Computed values

## Fdd2 PdF4(110) on P-3m1 SnSe2(0001)
r2SCAN+rVV10 with HSE06 band edges results
hole barrier from PdF4 into SnSe2: -1.67 eV
electron barrier from SnSe2 into PdF4: 0.02 eV